First-principles data

Task: estimate the PBEsol on HSE06 geometries result for Sr on Zr's site in monoclinic ZrO2 (P21/c) (charge -1, spin 1/2, about C1 symmetry, nucleus: Zr with 7 O at 2.05 to 2.26 Å, 6.83 Å from the atom with the most spin) (remark: this charge is never the stable one; the isotropic part is numerically unsure by about 3 MHz; the isotropic part lacks core polarization).
Answer: isotropic ⁹¹Zr hyperfine coupling a -2.40 MHz